Calculated properties

HSE12+SOC gives the (110) face of AgGaInLa (space group F-43m, #216) (d_slab = 12.6 Å) a theoretical bandgap of 0.00 eV.
PET-OMAD-S (machine-learned potential) gives Mg3RhCu2 (space group P-3m1) a lowest Γ-point phonon frequency excluding acoustic modes (imaginary reported as negative) of 88.64 cm-1.
HSE06 predicts that the (101) face of Se4Ti5 (space group I4/m, #87) (d_slab = 6.5 Å) has a DOS within ~0.2 eV of EF of 0.609 states/eV per atom.
r2SCAN+D3(BJ) predicts that the (001) face of AuBiO2 (space group P21/m, #11) (d_slab = 11.8 Å) has an electron affinity χ of 3.17 eV.
HSE06+D3(BJ) predicts that a sheet of SbSeCl (space group P21/m) (2 layers) has a theoretical minimum vertical band gap of 1.828 eV and a mh* (harmonic average over directions) of 1.264 m_0.
r2SCAN predicts that selenium-site arsenic (As(Se)) (site 1 of 2) in CrFrSe2 (space group R3m, #160) (1/14 substitution) has a total spin moment ms of the cell of 20 Bohr magnetons and a highest spin magnetic moment among all atomic sites of 3.249 Bohr magnetons.
HSE06 predicts that Pt5TiV4 (space group P4/mmm, #123) has a DOS within ~0.2 eV of EF of 0.534 states/eV per atom.
PET-OMat-S+D3(BJ) (machine-learned potential) gives MgHg2Se3 (space group Cm) a V/N of 28.2 Å³ per atom.